DFT results

r2SCAN+rVV10, averaged at 300 K run on Mg2SbI (space group P-3m1) finished: mean hole effective mass mh* = 0.85 m_e
r2SCAN, averaged at 300 K run on Na2MoSe4 (space group I-42m) finished: mean hole effective mass mh* = 0.93 m_e
r2SCAN, averaged at 300 K run on stannite CuMn2InSe4 finished: mean hole effective mass mh* = 2.76 m_e
r2SCAN+rVV10, averaged at 300 K run on monoclinic GeP finished: mean hole effective mass mh* = 0.40 m_e
r2SCAN, averaged at 300 K run on CrSI (space group P42/mmc) finished: mean hole effective mass mh* = 1.25 m_e
a calculation of effective masses (r2SCAN on HSE06's structure, without spin-orbit coupling) run on Sc2TeO6 (space group P-31m) finished: mean hole effective mass mh* = 1.41 m_e, conduction-band density of states effective mass = 1.623 m_e, electron effective mass in the lightest direction = 0.953 m_e, heaviest principal electron mass = 1.183 m_e, energy separation to the next conduction band at the CBM = 2.26 eV, density of states effective mass of holes mdh = 1.807 m_e
a calculation of effective masses (r2SCAN on HSE06's structure, without spin-orbit coupling) run on HfSnO4 (space group P2/c) finished: mean hole effective mass mh* = 2.82 m_e, conduction-band density of states effective mass = 0.50 m_e, electron effective mass in the lightest direction = 0.40 m_e, heaviest principal electron mass = 0.90 m_e, energy separation to the next conduction band at the CBM = 1.23 eV, density of states effective mass of holes mdh = 4.50 m_e
r2SCAN, averaged at 300 K run on AgYTe2 (space group P3m1) finished: mean hole effective mass mh* = 0.56 m_e
r2SCAN, averaged at 300 K run on BaBi2Sb2O9 (space group I4/mmm) finished: mean hole effective mass mh* = 1.88 m_e
r2SCAN+rVV10, averaged at 300 K run on TlLaCd3Se5 (space group P3m1) finished: mean hole effective mass mh* = 1.43 m_e
r2SCAN, averaged at 300 K run on ZrBr2 (space group P63/mmc) finished: mean hole effective mass mh* = 0.67 m_e
r2SCAN+rVV10, averaged at 300 K run on ZrNI (space group R-3m) finished: mean hole effective mass mh* = 0.72 m_e
r2SCAN, averaged at 300 K run on Cu2Ge4SiSe7 (space group Imm2) finished: mean hole effective mass mh* = 0.44 m_e
r2SCAN, averaged at 300 K run on half-Heusler LiZnSb finished: mean hole effective mass mh* = 0.26 m_e
r2SCAN, averaged at 300 K run on Sn3Se2S (space group P21/m) finished: mean hole effective mass mh* = 0.17 m_e
r2SCAN, averaged at 300 K run on NaSnN (space group P63mc) finished: mean hole effective mass mh* = 1.13 m_e